CCSD(T)//PBE0-D3(BJ) run on the gas-phase reaction Al(N(CH3)2)2(CH3O) → AlH(N(CH3)2)(CH3O) + CH3NCH2 (remark: the same calculation in ωB97M-V missed its lab check on main-group barriers) finished: ΔH‡ at 298 K for one step = 180.7 kJ/mol
HSE06 (partly with r2SCAN force constants) + T-matrix and Boltzmann transport run on zinc-blende GaP, substitutional Na on the Ga site (Na_Ga), charge -2, no free-carrier scattering, 1e20 defects/cm³ (remark: the same calculation in r2SCAN missed its lab check on dopants that give free carriers; the defect's scattering is probably a little low) finished: κ_lat at 300 K with the defect modeled as a pure force-constant perturbation = 34.7 W m⁻¹ K⁻¹
hybrid DFT (HSE06) run on low quartz (SiO2), substitutional Pd on the Si site (Pd_Si), net spin 1 μB at charge -1 and 0 μB at charge -2, in a metastable form at charge -2 (remark: a lower electronic state was found; one vibration describes it poorly; a lower state was found; such values missed their lab check) finished: Huang–Rhys factor on the q = -1 potential energy surface, starting from the q = -2 structure = 63, 1D effective phonon energy ħΩ, charge -1, -1/-2 CCD = 15 meV, Huang–Rhys factor on the q = -2 potential energy surface, starting from the q = -1 structure = 49, 1D effective phonon energy ħΩ, charge -2, -1/-2 CCD = 21 meV, luminescence band width at 0 K for capture of a hole by the defect with charge -2 = 0.53 eV
DFT (r2SCAN) run on Ta (Im-3m), Mo on a lattice site (Mo_Ta) finished: ΔV_rel, 216-site supercell = -2.8 Å3, separation between the defect atom and its nearest Ta neighbour = 2.80 Å, Bader charge of the Mo defect atom = -0.65 e
ωB97M-V/SMD//B3LYP-D4 run on the second intermediate in the aqueous cleavage of the Si-Sn bond of SiH3-SnH3 (a cluster model of SiGeSn) by HF, 3 further explicit waters, etchant at 1 mol/L, associative path; at this point: with the bond broken and a new group on the center finished: charge of the central Si in Knizia's intrinsic atomic orbital scheme = 1.08 e, leaving-tin IAO charge = -0.18 e, WBI of the newly formed Si–F bond = 0.57
r2SCAN+rVV10//rev-vdW-DF2 run on CH3C(CH)NCH adsorbed on Si-terminated CoSi2(111) (remark: the same calculation in rev-vdW-DF2 missed its lab check) finished: formation energy E_f with respect to gaseous CH4, NH3 and H2 = 4.83 eV
r2SCAN with HSE06 band edges run on monoclinic HfO2 (P21/c), In on Hf's site, with the pure elements as reservoirs (remark: not checked against measurements) finished: midgap formation energy = 6.29 eV, most stable charge state with the Fermi level at midgap = -1 e
r2SCAN ΔSCF on r2SCAN+rVV10 geometries run on Mo(110)-(2×1) with 0.5 ML of O in threefold hollow sites, O atom (in CO; bonded to C) of reacted Mo(CO)6 (split into C5MoO5 (on Mo and O) and CO (on Mo)), coverage 0.89 per nm² (remark: not checked against measurements; other products may be lower) finished: core-level shift (CLS) of O 1s, after addition of the surface's pre-adsorption work function, with respect to O bound to C in the free hexacarbonylmolybdenum(0) molecule = -3.31 eV, initial-state part of the O 1s shift (relative to O bonded to C in gaseous hexacarbonylmolybdenum, after adding the adsorbate-free surface's work function) = -0.34 eV, final-state (screening) part of the O 1s shift (relative to O bonded to C in gaseous hexacarbonylmolybdenum, after adding the adsorbate-free surface's work function) = -2.97 eV